Computed values

Q: What does PBEsol on HSE06 geometries give for the fluorine–zinc complex (F$_{\mathrm{O}}$–Zn$_{\mathrm{Ga}}$) in monoclinic gallium(III) oxide (charge +1, spin 1/2, on the Ga site with 4 O at a mean 1.84 Å and the O site with 3 Ga at a mean 1.91 Å, about C1 symmetry, nucleus: Ga with 4 O at 1.82 to 1.90 Å, 1.9 Å from the atom with the most spin)?
A: The ⁶⁹Ga nuclear quadrupole coupling eQV_zz/h is 24.5 MHz and the local spin population from Voronoi analysis is -0.003 electrons.

Q: What does LAK on r2SCAN geometries give for an O atom (bonded to 2 In and 1 Ga; 3.22 Å from the defect) at an O vacancy (charge 0; the missing O was bonded to 1 In and 3 Zn; nearest metals Zn at 1.5 Å, Zn at 1.6 Å, Zn at 1.6 Å, In at 2.4 Å and Zn at 3.6 Å) in amorphous 1:1:4 indium-gallium-zinc oxide (remark: such values missed their lab check; a learned potential made the glass)?
A: The ¹⁷O quadrupole coupling C_Q (eQV_zz/h) is 3.70 MHz.

Task: estimate the DD-PBE0 on HSE06 geometries result for the sulfur–nitrogen complex (S$_{\mathrm{Si}}$–N$_{\mathrm{i}}$) in c-silicon (charge 0, spin 1/2, about Cs symmetry, nucleus: S with 3 Si at 2.30 to 2.34 Å, part of the defect, 2.34 Å from the atom with the most spin) (remark: the cell is far too small for this state; the isotropic part lacks core polarization).
Answer: ³³S hfcc a$_{iso}$ 136 MHz and anisotropic ³³S hyperfine parameter b (A∥ = a + 2b) 2.39 MHz

Q: What does r2SCAN+rVV10 give for NH$_{2}$ on alpha-cristobalite SiO$_{2}$(101) bearing 4.9 surface Cl per nm² (coverage 0.61 per nm², reacted: its N on 1 Si, Cl came loose from the slab, and in the surface 1 Si-Cl bond opened) (remark: not checked against measurements; other products may be lower)?
A: The energy change on reactive adsorption of the gas-phase molecule (negative if exothermic) is -0.77 eV.

Q: What does r2SCAN on HSE06 geometries give for Si on Hf's site next to Zr on Hf's site in monoclinic HfO2 (P21/c) (charge -1, spin 1/2, about C1 symmetry, nucleus: Si with 3 O at 1.67 to 1.70 Å, part of the defect and with the most spin) (remark: the isotropic part lacks core polarization)?
A: The isotropic hyperfine interaction with the ²⁹Si nucleus is -1734 MHz and the axial component b of the ²⁹Si hyperfine tensor (A∥ = a + 2b) is -59.4 MHz.

Q: What does r2SCAN give for an O atom (bonded to 1 In and 2 Ga; 2.87 Å from the defect) at an O vacancy holding one H (charge +1; as H on metal; the missing O was bonded to 2 Ga and 1 Zn; nearest metals Ga at 1.7 Å, Zn at 2.2 Å, Ga at 2.9 Å, Ga at 3.0 Å and Zn at 3.3 Å) in amorphous 1:2:1 indium-gallium-zinc oxide (remark: not checked against measurements; a learned potential made the glass; includes a lasting rearrangement of the glass; without the cell's charged background, about 0.2 eV higher per unit of positive charge; with the core hole its sign may differ)?
A: The initial-state O 1s binding energy relative to the average for oxygen in the defect-free film is 0.38 eV and the initial-state chemical shift of the O 1s XPS binding energy from the same atom's defect-free value is 0.22 eV.

Task: estimate the DD-r2SCAN result for copper incorporated on the silicon sublattice (Cu$_{\mathrm{Si}}$) in sinoite (disilicon dinitride oxide) (net spin 2 μB at charge -1 and 1 μB at charge -2) (remark: such values missed their lab check).
Answer: FWHM at 0 K of the luminescence from electron capture by a centre of charge -1 0.59 eV and emission bandwidth at 0 K for hole capture by a center of charge -2 0.57 eV

Task: estimate the r2SCAN result for F-43m GaSb containing 2.7×10²⁰ cm⁻³ of Sn_Ga defects (1.56% of Ga sites) (periodic array of neutral dopants, at the undoped r2SCAN+rVV10 lattice, no spin-orbit coupling) (remark: not checked against measurements).
Answer: E$_{c}$(L) − E$_{CBM}$ in the undoped host 0.194 eV, change in L-valley energy upon doping, measured from the conduction band edge -0.001 eV, E$_{c}$(0.81 ΓX) − E$_{CBM}$ in the undoped host 0.558 eV and shift in CB valley position relative to E$_{C}$ after doping, at 0.81 of the distance from the zone center to X -0.014 eV

Q: What does HSE06 give for an interstitial potassium atom (K$_{\mathrm{i}}$) in tetragonal BTO (with the pure elements as reservoirs) (remark: the perfect host is probably unstable at 0 K; a lower state may be missing; not checked against measurements)?
A: The defect formation enthalpy with the Fermi energy at midgap is 4.81 eV, the preferred defect charge q with the electron chemical potential at mid-gap is 1 e and the E$_{form}$ at the VBM (q = +1) is 3.14 eV.

Task: estimate the HSE06 result for P on Si's site next to Ti on Hf's site in HfSiO4 (I41/amd) (in its lowest form at each charge) (remark: the supercell may bias an open shell's anisotropy; not checked against measurements).
Answer: rate of change of formation energy with (001) in-plane biaxial tensile strain at charge 0 85 meV/%, minimum ∂E$_{form}$/∂ε over orientations, uniaxial tension along [100] with lateral relaxation, charge state 0 25 meV/% and strain sensitivity of the defect formation energy under [100] uniaxial tensile stress, signed maximum over orientations (q = 0) 55 meV/%

Task: estimate the r2SCAN+rVV10 result for an orthorhombic (Pca2_1) Hf$_{0.5}$Zr$_{0.5}$O$_{2}$(001) ferroelectric capacitor with W(110) electrodes at zero bias (8 cation planes thick, ordered alloy, bcc W strained to fit the film, abrupt single-domain model, polarization counted from cubic fluorite, with Pt in place of the metal of the electrode's first plane at its top interface) (remark: not checked against measurements; an electrode reconstructed; such voltages were far off in lab checks, mostly with the wrong sign).
Answer: built-in voltage V$_{bi}$ (top minus bottom electron barrier, D = 0) 0.70 V

Task: estimate the LAK on r2SCAN geometries result for an H atom (of a hydroxyl; nearest O at 0.976 and 1.90 Å; its O has Zn at 1.97 Å (which has 4 O), Zn at 2.19 Å (5 O)) at interstitial H (charge -1; as a hydroxyl; nearest metals Zn at 2.4 Å, Zn at 2.5 Å, Zn at 2.5 Å, Zn at 2.5 Å and In at 3.1 Å) in amorphous ternary oxide containing indium and zinc in a mole ratio of 1 to 2 (remark: such values missed their lab check, which had only other elements; a learned potential made the glass; it may ionize in a larger cell; metals trap two of the electrons, and in HSE06 such forms are almost never as stable as charge +1; includes a lasting rearrangement of the glass).
Answer: electric quadrupole coupling constant C_Q of the ²H nucleus 0.259 MHz and η$_{Q}$ 0.07

Task: estimate the ωB97X-D3(BJ) result for gaseous MoH(O)(BH2O)(acac)2 (acac: acetylacetonate).
Answer: μ 6.67 D

Q: What does r2SCAN give for Fe on B's site at the As core of the 90° Shockley partial in BAs (F-43m) (Burgers vector 1/6⟨112⟩, line along ⟨110⟩, glide plane (111), core structure: glide set, with the double-period reconstruction, one defect per 13.5 Å of line) (remark: this method missed its lab check in Si; the core shifts or is rebuilt, so it depends on the defects' spacing; the clean dislocation would itself be charged; includes the potential of a charged line, which depends on the cell; an electronic state is unsure)?
A: The binding energy to the dislocation, positive if they attract, Fermi level 46% of the way up the gap, charge -2 at the core and -1 in the bulk is 3.17 eV.

Q: What does HSE06 give for Zn-Mo co-doped wurtzite GaN with 37.5% Zn and 12.5% Mo on the cation sites (stress-free, one quasi-random Ga24Zn18Mo6N48 cell, single domain) (remark: not checked against measurements; only r2SCAN+rVV10 found the lowest electronic state)?
A: The 33 component of the piezoelectric stress tensor e is 0.50 C/m², the 31 component of the piezoelectric stress tensor e is -0.19 C/m², the 15 component of the piezoelectric stress tensor e is -0.10 C/m² and the effective e$_{31}$ of a clamped film is -0.37 C/m².

Q: What does r2SCAN ΔSCF give for N on O's site next to Ti on Hf's site in HfZrO4 (Pc) (polar orthorhombic phase, Hf and Zr in alternate (001) planes, charge +3, on the O site with 2 Hf at 2.04 to 2.13 Å and 1 Zr at 2.17 Å, atom: Ti with 6 O at 1.91 to 2.23 Å and 1 N at 1.98 Å, part of the defect) (remark: such values missed their lab check, which had only other elements)?
A: The Ti 2p binding energy minus that of titanium substituting for hafnium in charge state 0 is -0.13 eV, the initial-state term of ΔE$_{B}$(Ti 2p) (reference: Ti on the Hf site, defect charge 0) is -0.25 eV and the Ti 2p XPS shift due to final-state effects (referenced to titanium substituting for hafnium in the 0 charge state) is 0.12 eV.